PBEsol run on trigonal NbSn3S8 (P-3m1) (remark: doubtful: it includes the strain energy of another functional's geometry) finished: enthalpy of mixing ΔH_mix from the P-3m1 end members SnS2 and NbS2 = 70.84 meV atom⁻¹
LDA (VWN) run on trigonal Nb3SnS8 (P-3m1) (remark: doubtful: it includes the strain energy of another functional's geometry) finished: enthalpy of mixing ΔH_mix from the P-3m1 end members SnS2 and NbS2 = 87.85 meV atom⁻¹